Computed values

CHC on Ir(100) by rev-vdW-DF2 -> net adsorbate charge (Bader partitioning of the electron density) -0.43 e, adsorbate-induced work function change, one adsorbate per 1.19 nm² -0.25 eV, ω_max of the adsorbate (harmonic) 3080 cm⁻¹
AlH(CH3)2 on Al/Ni-terminated NiAl(110) in the presence of preadsorbed CH3 (5.3 × 10¹⁴ cm⁻²), A = 0.94 nm² by rev-vdW-DF2 -> net adsorbate charge (Bader partitioning of the electron density) 0.17 e, work function change upon adsorption, ΔΦ 0.19 eV, ω_max of the adsorbate (harmonic) 2995 cm⁻¹
adsorbed OH on Mo(110) with preadsorbed CH2CHCHCH2 at 1.8 per nm², A = 1.12 nm² by rev-vdW-DF2 (remark: the layer has a lower arrangement that the search missed) -> net adsorbate charge (Bader partitioning of the electron density) -0.64 e, work function change upon adsorption, ΔΦ -0.30 eV, ω_max of the adsorbate (harmonic) 3619 cm⁻¹
Al(Me-amd) adsorbed on Al/Ru-terminated RuAl(110), Me-amd: N,N'-dimethylacetamidinate by rev-vdW-DF2 -> net adsorbate charge (Bader partitioning of the electron density) 1.11 e, adsorbate-induced work function change, one adsorbate per 1.01 nm² -1.42 eV, ω_max of the adsorbate (harmonic) 3057 cm⁻¹